Simulation summary

1. MoO₂ (No. 225), (111) slab, slab thickness = 8.5 Å: HISS calculated band gap 3.51 eV
2. Ir₃Ge (No. 140): PET-OMat-S (machine-learned potential) elastic constant C44 90.31 GPa, Poisson's ratio (Hill average) 0.333, longitudinal speed of sound in a polycrystal 4.723 km/s, transverse speed of sound in a polycrystal 2.366 km/s, elastic Debye temperature 323.2 K